crystal; symmetry; system; functional; remark; result
layered hexagonal Al0.67Sc0.33N doped with 8.33 cat% Ga, held flat; -; stress-free, one quasi-random Al28Sc16Ga4N48 cell; r2SCAN+rVV10; -; "average AIM (Bader) charge of Al 2.51 e; average AIM (Bader) charge of Sc 1.88 e; average AIM (Bader) charge of Ga 1.67 e; average AIM (Bader) charge of N -2.23 e"
hexagonal BN; -; nitrogen-site carbon (C_N); DD-RSH-CAM; this method missed its lab check on levels; "zero-phonon line for electron capture in charge state 0 3.49 eV; Franck–Condon shift for electron capture at charge 0 0.47 eV; average phonon energy for electron capture in charge state 0 164 meV; HR factor S, lower limit (e⁻ capture, charge state 0) 2.9; classical activation energy for non-radiative electron capture by a centre of charge 0 4.81 eV; emission maximum assuming radiative electron capture by a center of charge 0 3.01 eV"
initially bare rutile TiO2(110), after adsorbing 3.5 HBr per nm²; -; 1.15 nm² cell; rev-vdW-DF2//r2SCAN+rVV10; sensitive to the slab's thickness; surface-modification-induced change in vacuum level relative to the electrostatic potential at the slab center 0.50 eV
the aqueous cleavage of the Si-Si bond of Si(OH)3-SiH3 (a cluster model of silicon) by HF; -; 6 further explicit waters, etchant at 1 mol/L, associative path; ωB97M-V/C-PCM//B3LYP-D4; this method missed its lab check; "ΔG_RC relative to isolated reactants (T = 25 °C) 18.7 kJ mol⁻¹; activation free energy from the separated reactants to the first transition state (Si–F bond formation) at 25 °C 67.1 kJ mol⁻¹; ΔG(INT) vs. separated reactants (adduct, 25 °C) 54.1 kJ mol⁻¹; Gibbs energy ΔG of the second TS (silicon–silicon bond cleavage and hydrogen transfer) relative to the separate reactants at 25 °C 78.1 kJ mol⁻¹; Gibbs energy ΔG of the post-reactive complex relative to the reactants at infinite separation (25 °C) -116.1 kJ mol⁻¹"
the fifth intermediate in the aqueous cleavage of the Si-N bond of Si(NH2)2F-NHSiH3 (a cluster model of silicon nitride) by HF2⁻; -; "2 further explicit waters, etchant at 1 mol/L, associative path; at this point: adduct"; ωB97M-V/SMD//B3LYP-D4; -; "Si-N WBO (bond to leaving group) 0.36; IAO charge on the central Si atom 1.85 e; leaving N atom charge (IAO) -0.93 e"
diamond (C); -; carbon–hydrogen complex (C_i–H_i), in its lowest form at each charge; DD-r2SCAN; -; "algebraically smallest eigenvalue of P_ij, the elastic dipole tensor, in the 0 charge state (positive if the crystal expands) 22.5 eV; middle principal value of the elastic dipole tensor P_ij at q = 0 (positive = expands the crystal) 22.5 eV; maximum eigenvalue of the elastic dipole tensor P_ij for q = 0 (positive = expansive) 66.9 eV"
the gas-phase reaction InCl2(dmp) → InCl2 + dmp; -; dmp: 3-dimethylaminopropyl; a collision-limit estimate on PBE0-D3(BJ); not checked against measurements; "log10(k∞,max/s⁻¹) at 200 °C -15.4; log10(k∞,max/s⁻¹) at 300 °C -9.0; log10(k∞,max/s⁻¹) at 400 °C -4.6"
ionizing electron–Co(CO)(NO)(PF3) collision in the gas phase that yields the Co(NO)(PF3) cation, a neutral CO fragment and 2 free electrons; -; -; PBE0-D3(BJ)//ωB97X-D3(BJ); not checked against measurements; 0 K thermochemical limit for the reaction 8.87 eV
vacancy-compensated Sr-doped HfO2 (monoclinic, P21/c) with 6.25% Sr on cation sites and 3.12% vacancies on O sites; -; clamped to the polar phase's (001) plane at +2% biaxial strain, in its own lowest orientation, one quasi-random Hf30Sr2O62 cell; r2SCAN+rVV10; -; "average Born effective charge of Sr 2.63 e; average Born effective charge of Hf 5.08 e; average Born effective charge of O -2.54 e"
methylated a-SiO2 (SiOCH model) with 2.8 Si-CH3 and 1.4 OH per nm²; -; reaction phenol → OPh* + H* (by O-H scission, opening one of the surface's Si-O bonds), 1.45 nm² cell; HSE06-D3(BJ)//r2SCAN+rVV10; "not checked against measurements; one patch of a glass that a learned potential made; the slab may have a lower form"; final-state energy with products adsorbed, relative to reactants at infinite separation -0.91 eV
flake-C13 adsorbed on Ir(111); -; flake-C13: three fused rings of six bare carbon atoms, around one that they share; rev-vdW-DF2; -; "q_Bader(ads) -1.61 e; Δφ on adsorption at 1.61 nm² per adsorbate -0.25 eV; highest-frequency harmonic mode of the adsorbate 1287 cm-1"
neutral Si–O bond hydrolysis in Si(OH)3–OSiH3 (SiO2 cluster model) in water; -; 4 further explicit waters, in pure water, associative path; PBE0-D3(BJ)/SMD//B3LYP-D4; this method missed its lab check; "ΔG_RC relative to isolated reactants (T = 25 °C) 8.6 kJ mol⁻¹; ΔG‡(TS1) relative to separated reactants (Si–O formation + 2 H transfers, 25 °C) 80.2 kJ mol⁻¹; Gibbs energy change from the separated reactants to the first intermediate (adduct) at 25 °C 76.5 kJ mol⁻¹; Gibbs free energy change from the separated reactants to the second intermediate, an adduct, at 25 °C 76.7 kJ mol⁻¹; Gibbs energy ΔG of the post-reactive complex relative to the reactants at infinite separation (25 °C) 21.2 kJ mol⁻¹"
atomic Cl on the mixed Al/Ni-terminated NiAl(110) surface; -; -; r2SCAN+rVV10//rev-vdW-DF2; the same calculation in rev-vdW-DF2 missed its lab check on binding energies; "free energy of adsorption with harmonic vibrational contributions at 200 °C and 10 Pa -2.48 eV; free energy of adsorption with harmonic vibrational contributions at 300 °C and 10 Pa -2.28 eV; free energy of adsorption with harmonic vibrational contributions at 400 °C and 10 Pa -2.08 eV"
WSi2; #139; freestanding 1.17-nm-thick (001)-oriented thin film, 9 atomic layers, both faces Si-terminated and cut 1.29 Å above the next W layer, 300 K, current along [110]; PBEsol on rescaled r2SCAN geometries; not checked against measurements; "ballistic electrical conductance per unit transverse length 6.25 G₀/nm; specific ballistic conductance G_b/A 0.414 ×10¹⁵ S/m²; ratio of ballistic conductance per cross-sectional area to that of the bulk 3.01; electrical conductivity normalized to the bulk value for the same constant relaxation time 1.80"
beta-Ga2O3; #12; oxygen-site arsenic (As_O), charge +2, spin 1/2, on the O site with 3 Ga at a mean 1.91 Å, about C1 symmetry, nucleus: Ga with 5 O at 1.91 to 2.07 Å and 1 As at 2.48 Å, 2.48 Å from the atom with the most spin; PBEsol on HSE06 geometries; this charge is never the stable one; "⁶⁹Ga nuclear quadrupole coupling eQV_zz/h -11.0 MHz; Voronoi spin population of the atom 0.061 electrons"
CHNH2 adsorbed on the Hf/N termination of HfN(100); -; -; rev-vdW-DF2; -; "shortest C–Hf bond length between adsorbate and surface 2.24 Å; shortest N–Hf bond length between adsorbate and surface 2.36 Å; C–H bond length in the adsorbate 1.11 Å; C–N bond length in the adsorbate 1.46 Å; maximum N–H bond distance in the adsorbate 1.03 Å"